First-principles data

1. amorphous Ga-Zn oxide (Ga:Zn = 1:1), Ga atom (bonded to 4 O at 1.82 to 1.88 Å) (the highest in coupling of 3 such), defect-free, quenched sample 4: r2SCAN with semicore states (remark: such values missed their lab check; a learned potential made the glass) ⁷¹Ga C_Q 14.8 MHz
2. non-crystalline In-Ga oxide of metal composition In:Ga = 1:5, Ga atom (bonded to 4 O; 2.70 Å from the defect) at an O vacancy (charge +2; the missing O was bonded to 4 Ga; nearest metals Ga at 2.1 Å, Ga at 2.3 Å, Ga at 2.4 Å, Ga at 2.7 Å and Ga at 3.1 Å): HSE06 on r2SCAN geometries (remark: such values missed their lab check; a learned potential made the glass; includes a lasting rearrangement of the glass) ⁷¹Ga C_Q -15.5 MHz
3. non-crystalline Ga-Zn oxide of metal composition Ga:Zn = 2:1, Ga atom (bonded to 5 O; 3.61 Å from the defect) at interstitial H (charge -1; as H on metal; nearest metals Ga at 1.7 Å, Ga at 1.8 Å, Zn at 2.7 Å, Zn at 3.0 Å and Ga at 3.1 Å): r2SCAN meta-GGA (remark: such values missed their lab check; a learned potential made the glass; usually not the lowest form at this charge) ⁷¹Ga C_Q 25.3 MHz, quadrupolar asymmetry parameter η_Q 0.71
4. amorphous In-Ga oxide (In:Ga = 1:2), Ga atom (neighbours O at 1.77, 1.78 and 1.78 Å; nearest metal Ga at 2.88 Å; 2.45 Å from the defect) at an O vacancy (charge +2; the missing O was bonded to 3 Ga; nearest metals Ga at 2.1 Å, Ga at 2.4 Å, Ga at 2.5 Å, In at 3.2 Å and Ga at 3.3 Å): LAK on r2SCAN geometries (remark: such values missed their lab check; a learned potential made the glass) ⁷¹Ga C_Q 64.6 MHz, quadrupolar asymmetry parameter η_Q 0.08
5. amorphous Ga-Zn oxide (Ga:Zn = 5:1), Ga atom (bonded to 5 O; 3.77 Å from the defect) at an O vacancy holding two H (charge 0; as two H on metals; the missing O was bonded to 3 Ga; nearest metals Ga at 1.8 Å, Ga at 2.1 Å, Ga at 2.2 Å, Ga at 3.1 Å and Zn at 3.4 Å): r2SCAN meta-GGA (remark: such values missed their lab check; a learned potential made the glass) ⁷¹Ga C_Q -20.8 MHz, quadrupolar asymmetry parameter η_Q 0.50
6. amorphous multicomponent oxide with In, Ga and Zn cations in a mole ratio of 1:4:1, Ga atom (bonded to 5 O; to 4 O without the defect; 1.63 Å from the defect) at an O vacancy (charge +2; the missing O was bonded to 2 Ga and 1 Zn; nearest metals Ga at 1.6 Å, Ga at 2.4 Å, Zn at 2.7 Å, Ga at 3.0 Å and Ga at 3.5 Å): r2SCAN meta-GGA (remark: such values missed their lab check; a learned potential made the glass; includes a lasting rearrangement of the glass) ⁷¹Ga C_Q 9.2 MHz, quadrupolar asymmetry parameter η_Q 0.82
7. amorphous In-Ga-Zn oxide (In:Ga:Zn = 3:2:1), Ga atom (bonded to 5 O; 2.61 Å from the defect) at an O vacancy holding two H (charge +2; as one H on metal and a hydroxyl; the missing O was bonded to 2 In, 1 Ga and 1 Zn; nearest metals Zn at 1.8 Å, Ga at 1.9 Å, In at 2.8 Å, In at 2.8 Å and In at 3.2 Å): HSE06 on r2SCAN geometries (remark: such values missed their lab check; a learned potential made the glass) ⁷¹Ga C_Q 27.1 MHz
8. non-crystalline In-Ga oxide of metal composition In:Ga = 2:1, Ga atom (bonded to 5 O at 1.84 to 2.00 Å), no defects, quench #7: LAK on r2SCAN geometries (remark: such values missed their lab check; a learned potential made the glass) ⁷¹Ga C_Q 8.9 MHz
9. amorphous Ga2O3, Ga atom (bonded to 4 O; to 5 O without the defect; 2.29 Å from the defect) at an O vacancy (charge 0; the missing O was bonded to 3 Ga; nearest metals Ga at 1.4 Å, Ga at 1.6 Å, Ga at 2.3 Å, Ga at 3.1 Å and Ga at 3.6 Å): LAK on r2SCAN geometries (remark: such values missed their lab check; a learned potential made the glass) ⁷¹Ga C_Q 19.2 MHz
10. non-crystalline Ga-Zn oxide of metal composition Ga:Zn = 1:2, Ga atom (bonded to 4 O; 3.80 Å from the defect) (the higher in coupling of 2 such) at an O vacancy with one H 3.9 Å away (charge -1; as H on metal; the missing O was bonded to 4 Zn; the metals nearest to the vacant site are Zn at 1.6 Å, Zn at 1.8 Å, Zn at 1.9 Å, Zn at 2.1 Å and Zn at 2.9 Å): LAK on r2SCAN geometries (remark: such values missed their lab check; a learned potential made the glass; it may ionize in a larger cell; metals trap two of the electrons, and in HSE06 such forms are almost never as stable as charge +1) ⁷¹Ga C_Q 13.6 MHz